Within PBEsol, Ga2InRu6Nb3 (Immm) is found to have a formation enthalpy of -0.4 eV per atom.